Computed values

compound	system	functional	remark	result
amorphous Ga2O3	Ga atom (bonded to 5 O; to 4 O without the defect; 3.76 Å from the defect) at an O vacancy (charge 0; the missing O was bonded to 3 Ga; nearest metals Ga at 1.4 Å, Ga at 1.7 Å, Ga at 2.3 Å, Ga at 3.0 Å and Ga at 3.6 Å)	r2SCAN meta-GGA	such values missed their lab check; a learned potential made the glass	quadrupole coupling C_Q of ⁷¹Ga -17.8 MHz; field-gradient asymmetry η 0.39
a-InGaO (In:Ga = 1:2)	Ga atom (bonded to 4 O; 2.90 Å from the defect) at an O vacancy holding one H (charge +1; as H on metal; the missing O was bonded to 1 In and 2 Ga; nearest metals Ga at 1.9 Å, In at 2.2 Å, Ga at 2.3 Å, Ga at 3.1 Å and Ga at 3.7 Å)	r2SCAN meta-GGA	such values missed their lab check; a learned potential made the glass	quadrupole coupling C_Q of ⁷¹Ga -6.7 MHz; field-gradient asymmetry η 0.88
amorphous InGaZnO_x (In/Ga/Zn molar ratio 2/3/1)	Ga atom (bonded to 5 O; 3.55 Å from the defect) at an O vacancy (charge 0; the missing O was bonded to 2 In, 1 Ga and 1 Zn; nearest metals In at 1.9 Å, Ga at 2.2 Å, Zn at 2.4 Å, In at 2.8 Å and Ga at 3.5 Å)	HSE06 on r2SCAN geometries	such values missed their lab check; a learned potential made the glass	quadrupole coupling C_Q of ⁷¹Ga -24.6 MHz
a-GaZnO (Ga:Zn = 5:1)	Ga atom (with a share of the trapped electrons; neighbours O at 1.88, 1.94 and 2.08 Å; nearest metal Ga at 2.38 Å; 4.11 Å from the defect) at interstitial H (charge -1; as a hydroxyl; nearest metals Ga at 2.4 Å, Ga at 2.5 Å, Ga at 2.9 Å, Ga at 3.0 Å and Ga at 3.2 Å)	r2SCAN meta-GGA	such values missed their lab check; a learned potential made the glass; metals trap two of the electrons; includes a lasting rearrangement of the glass	quadrupole coupling C_Q of ⁷¹Ga -33.8 MHz; field-gradient asymmetry η 0.50
amorphous InGaZnO_x (In/Ga/Zn molar ratio 3/1/2)	Ga atom (bonded to 4 O; 3.95 Å from the defect) at an O vacancy holding two H (charge +2; as one H on metal and a hydroxyl; the missing O was bonded to 1 In and 2 Zn; nearest metals Zn at 1.9 Å, Zn at 2.0 Å, In at 2.1 Å, In at 3.3 Å and Ga at 3.4 Å)	HSE06 on r2SCAN geometries	such values missed their lab check; a learned potential made the glass	quadrupole coupling C_Q of ⁷¹Ga 14.9 MHz
amorphous InGaZnO_x (In/Ga/Zn molar ratio 1/1/4)	Ga atom (bonded to 4 O at 1.80 to 1.84 Å), pristine, quenched model 5	LAK on r2SCAN geometries	such values missed their lab check; a learned potential made the glass	quadrupole coupling C_Q of ⁷¹Ga -12.1 MHz
a-InGaO (In:Ga = 1:5)	Ga atom (bonded to 4 O; 3.95 Å from the defect) at an O vacancy (charge 0; the missing O was bonded to 1 In and 2 Ga; nearest metals In at 1.8 Å, Ga at 1.8 Å, Ga at 3.0 Å, Ga at 3.1 Å and Ga at 3.5 Å)	HSE06 on r2SCAN geometries	such values missed their lab check; a learned potential made the glass	quadrupole coupling C_Q of ⁷¹Ga 17.5 MHz
a-InGaO (In:Ga = 1:1)	Ga atom (with a share of the trapped electrons; neighbours O at 1.87, 1.97 and 2.04 Å; nearest metal Ga at 2.54 Å; 3.99 Å from the defect) at an O vacancy holding one H (charge -1; as H on metal; the missing O was bonded to 2 In and 2 Ga; nearest metals Ga at 1.9 Å, In at 2.1 Å, In at 2.2 Å, Ga at 2.3 Å and Ga at 3.6 Å)	LAK on r2SCAN geometries	such values missed their lab check; a learned potential made the glass; metals trap two of the electrons, and in HSE06 such forms are almost never as stable as charge +1	quadrupole coupling C_Q of ⁷¹Ga -31.6 MHz; field-gradient asymmetry η 0.79
amorphous In-Ga oxide (In:Ga = 2:1)	Ga atom (bonded to 4 O at 1.82 to 1.95 Å), defect-free, quenched sample 5	LAK on r2SCAN geometries	such values missed their lab check; a learned potential made the glass	quadrupole coupling C_Q of ⁷¹Ga 22.9 MHz
amorphous InGaZnO_x (In/Ga/Zn molar ratio 1/3/6)	Ga atom (bonded to 4 O; 3.57 Å from the defect) at interstitial H (charge -1; as H on metal; nearest metals In at 1.8 Å, Zn at 1.9 Å, Zn at 2.5 Å, Zn at 3.0 Å and Zn at 3.0 Å)	r2SCAN meta-GGA	such values missed their lab check; a learned potential made the glass; usually not the lowest form at this charge	quadrupole coupling C_Q of ⁷¹Ga -13.8 MHz; field-gradient asymmetry η 0.52
a-GaZnO (Ga:Zn = 1:5)	Ga atom (bonded to 4 O at 1.80 to 1.90 Å), pristine, quenched model 6	r2SCAN with semicore states	such values missed their lab check; a learned potential made the glass	quadrupole coupling C_Q of ⁷¹Ga 19.8 MHz
reduced-density amorphous InGaZnO4 (ρ = 4.75 g cm⁻³)	Ga atom (neighbours O at 1.82, 1.87, 2.04 and 2.12 Å; H at 1.69 Å; nearest metal Zn at 2.72 Å; 1.67 Å from the defect) at an O vacancy holding one H (charge +1; as H on metal; the missing O was bonded to 2 In and 1 Ga; nearest metals Ga at 1.7 Å, In at 2.2 Å, In at 2.3 Å, Ga at 3.0 Å and Zn at 3.1 Å)	r2SCAN meta-GGA	such values missed their lab check; a learned potential made the glass	quadrupole coupling C_Q of ⁷¹Ga 16.3 MHz; field-gradient asymmetry η 0.49
amorphous In-Ga oxide (In:Ga = 3:1)	Ga atom (bonded to 5 O; 2.45 Å from the defect) at an O vacancy holding one H (charge +1; as H on metal; the missing O was bonded to 3 In and 1 Ga; nearest metals In at 2.1 Å, In at 2.1 Å, Ga at 2.4 Å, In at 2.6 Å and In at 3.6 Å)	LAK on r2SCAN geometries	such values missed their lab check; a learned potential made the glass	quadrupole coupling C_Q of ⁷¹Ga 38.3 MHz
amorphous In-Ga-Zn oxide (In:Ga:Zn = 4:1:1)	Ga atom (bonded to 5 O; 2.64 Å from the defect) at an O vacancy holding one H (charge -1; as H on metal; the missing O was bonded to 3 In and 1 Zn; nearest metals In at 1.9 Å, Zn at 2.2 Å, In at 2.3 Å, In at 2.5 Å and Ga at 3.2 Å)	r2SCAN meta-GGA	such values missed their lab check; a learned potential made the glass; it may ionize in a larger cell; metals trap two of the electrons, and in HSE06 such forms are almost never as stable as charge +1	quadrupole coupling C_Q of ⁷¹Ga 23.4 MHz; field-gradient asymmetry η 0.20
amorphous In-Ga-Zn oxide (In:Ga:Zn = 1:2:1)	Ga atom (neighbours O at 1.85, 1.86 and 1.87 Å; H at 1.56 Å; nearest metal In at 3.12 Å; 1.56 Å from the defect) at interstitial H (charge -1; as H on metal; nearest metals Ga at 1.6 Å, Zn at 2.6 Å, Ga at 2.8 Å, Zn at 2.9 Å and In at 3.0 Å)	r2SCAN meta-GGA	such values missed their lab check; a learned potential made the glass; usually not the lowest form at this charge; includes a lasting rearrangement of the glass	quadrupole coupling C_Q of ⁷¹Ga -15.3 MHz; field-gradient asymmetry η 0.73
amorphous In-Ga-Zn oxide (In:Ga:Zn = 3:2:1)	Ga atom (bonded to 4 O; 2.33 Å from the defect) at interstitial H (charge -1; as a hydroxyl; nearest metals Ga at 2.3 Å, Ga at 2.6 Å, Zn at 2.6 Å, Ga at 2.7 Å and In at 2.9 Å)	LAK on r2SCAN geometries	such values missed their lab check; a learned potential made the glass; it may ionize in a larger cell; metals trap two of the electrons, and in HSE06 such forms are almost never as stable as charge +1	quadrupole coupling C_Q of ⁷¹Ga 25.3 MHz